Within HISS, a V_O–H pair near the monoclinic HfO₂(001)/amorphous SiO₂ heterointerface (0.2 Å into the monoclinic HfO2 from interface 1) (remark: one site in one model; the passivant doesn't stay bonded at the defect; the defect moves or rebonds away from this site; includes a wider rearrangement of the stack; its depth differs with its charge; the same calculation in HSE06 missed its lab check) is found to have a Fermi level above the monoclinic HfO₂ VBM at which charge states +3 and +1 have equal formation energy of 4.12 eV.